Q: What does GGA-PBE give for the (11-20) surface of ScAlAs2 (R-3m) (7.6 Å film)?
A: The mean distance to the nearest neighbour is 2.515 Å, the distance between the film's outermost nuclei is 6.417 Å and the shortest distance between two atoms is 2.456 Å.

Task: estimate the GGA-PBE result for a (11-20)-oriented surface of rhombohedral Ga4PAs3 (R3m, rhombohedral) (6.0-Å-thick slab).
Answer: mean distance to the nearest neighbour 2.435 Å, distance between the film's outermost nuclei 4.571 Å and shortest distance between two atoms 2.347 Å

Task: estimate the GGA-PBEsol result for a (100)-oriented surface of orthorhombic TiSe (Pnma, orthorhombic) (12.8-Å-thick slab) (remark: doubtful: the cells may differ in a second way, such as a distortion that only some of them made, so their differences needn't come from the stated change).
Answer: mean distance to the nearest neighbour 2.534 Å, distance between the film's outermost nuclei 12.46 Å and shortest distance between two atoms 2.497 Å

Q: What does GGA-PBEsol give for the (11-20) surface of TiSi3C4 (P3m1) (6.3 Å film)?
A: The mean distance to the nearest neighbour is 1.836 Å, the distance between the film's outermost nuclei is 5.062 Å and the shortest distance between two atoms is 1.781 Å.

Q: What does GGA-PBEsol give for a (001)-oriented surface of orthorhombic RuPt4 (Immm, orthorhombic) (13.8-Å-thick slab)?
A: The mean distance to the nearest neighbour is 2.669 Å, the distance between the film's outermost nuclei is 12.13 Å and the shortest distance between two atoms is 2.629 Å.

Q: What does GGA-PBEsol give for a slab cut parallel to the (001) plane of Mg2Zn (~14 Å thick, outermost Mg replaced by In)?
A: The mean distance to the nearest neighbour is 2.767 Å, the height between the outermost atoms is 12.16 Å and the distance from a replaced site to the nearest atom of the rest of the film is 2.943 Å.

Q: What does GGA-PBEsol give for the (11-20) surface of MnFe3 (R-3m) (6.0 Å film) (remark: doubtful)?
A: The mean distance to the nearest neighbour is 2.293 Å, the distance between the film's outermost nuclei is 4.561 Å and the shortest distance between two atoms is 2.264 Å.

Task: estimate the GGA-PBE result for a (010)-oriented surface of monoclinic RbAuBr3 (C2/m, monoclinic) (14.9-Å-thick slab).
Answer: mean distance to the nearest neighbour 2.688 Å, distance between the film's outermost nuclei 14.62 Å and shortest distance between two atoms 2.448 Å

Q: What does GGA-PBE give for a (11-20)-oriented surface of rhombohedral BePdF6 (R-3, rhombohedral) (9.6-Å-thick slab)?
A: The mean distance to the nearest neighbour is 1.696 Å, the distance between the film's outermost nuclei is 11.73 Å and the shortest distance between two atoms is 1.520 Å.

Q: What does GGA-PBEsol give for a (11-20)-oriented surface of rhombohedral B2AsSb (R3m, rhombohedral) (5.3-Å-thick slab)?
A: The mean distance to the nearest neighbour is 2.075 Å, the distance between the film's outermost nuclei is 4.088 Å and the shortest distance between two atoms is 2.007 Å.

Q: What does GGA-PBE give for a (0001)-oriented surface of hcp Ru (8.6-Å-thick slab)?
A: The mean distance to the nearest neighbour is 2.598 Å, the distance between the film's outermost nuclei is 6.298 Å and the shortest distance between two atoms is 2.598 Å.

Q: What does GGA-PBE give for a (100)-oriented surface of tetragonal SnCd2Te3 (I4/mmm, tetragonal) (6.6-Å-thick slab)?
A: The mean distance to the nearest neighbour is 3.009 Å, the distance between the film's outermost nuclei is 4.482 Å and the shortest distance between two atoms is 2.939 Å.

Task: estimate the GGA-PBEsol result for a (11-20)-oriented surface of trigonal GaAlAs2 (P3m1, trigonal) (8.0-Å-thick slab).
Answer: mean distance to the nearest neighbour 2.433 Å, distance between the film's outermost nuclei 6.480 Å and shortest distance between two atoms 2.412 Å

Q: What does GGA-PBEsol give for the (010) surface of In2AsSb (Cm) (11.4 Å film)?
A: The mean distance to the nearest neighbour is 2.787 Å, the distance between the film's outermost nuclei is 9.520 Å and the shortest distance between two atoms is 2.637 Å.

Q: What does GGA-PBE give for a (100)-oriented surface of PbFCl-type BaFCl (8.9-Å-thick slab)?
A: The mean distance to the nearest neighbour is 2.774 Å, the distance between the film's outermost nuclei is 6.715 Å and the shortest distance between two atoms is 2.557 Å.

Q: What does GGA-PBE give for a (010)-oriented surface of orthorhombic TiSiO4 (Cmmm, orthorhombic) (6.4-Å-thick slab)?
A: The mean distance to the nearest neighbour is 1.803 Å, the distance between the film's outermost nuclei is 5.760 Å and the shortest distance between two atoms is 1.703 Å.

Task: estimate the GGA-PBE result for the (110) surface of Y2Sc2InN5 (I4/mmm) (4.8 Å film).
Answer: mean distance to the nearest neighbour 2.207 Å, distance between the film's outermost nuclei 2.458 Å and shortest distance between two atoms 2.100 Å

Task: estimate the PBE+D3(BJ) result for a 2D sheet of monoclinic YTaSe6 (Pm, monoclinic) (number of layers: 2).
Answer: mean distance to the nearest neighbour 2.599 Å, height between the outermost atoms 16.38 Å and mean spacing of the layers 9.581 Å

Task: estimate the GGA-PBEsol result for the (010) surface of ZrTiSi4 (Amm2) (3.6 Å film).
Answer: mean distance to the nearest neighbour 2.437 Å, distance between the film's outermost nuclei 2.762 Å and shortest distance between two atoms 2.362 Å

Q: What does GGA-PBEsol give for the (110) surface of W4Ag (I4/mmm) (9.1 Å film)?
A: The mean distance to the nearest neighbour is 2.562 Å, the distance between the film's outermost nuclei is 7.765 Å and the shortest distance between two atoms is 2.476 Å.

Task: estimate the r²SCAN result for a (110)-oriented surface of tetragonal MgTaN2 (P4/mmm, tetragonal) (4.4-Å-thick slab).
Answer: mean distance to the nearest neighbour 2.098 Å, distance between the film's outermost nuclei 2.334 Å and shortest distance between two atoms 2.062 Å

Task: estimate the GGA-PBEsol result for the (110) surface of Ti2AuCu (P4mm) (9.0 Å film).
Answer: mean distance to the nearest neighbour 2.591 Å, distance between the film's outermost nuclei 6.789 Å and shortest distance between two atoms 2.497 Å

Task: estimate the GGA-PBE result for the (001) surface of TiNbN2 (I41/amd) (6.5 Å film).
Answer: mean distance to the nearest neighbour 2.086 Å, distance between the film's outermost nuclei 4.587 Å and shortest distance between two atoms 1.964 Å

Task: estimate the GGA-PBE result for a (010)-oriented surface of orthorhombic Ta2AsP (Imm2, orthorhombic) (5.1-Å-thick slab).
Answer: mean distance to the nearest neighbour 2.506 Å, distance between the film's outermost nuclei 3.683 Å and shortest distance between two atoms 2.446 Å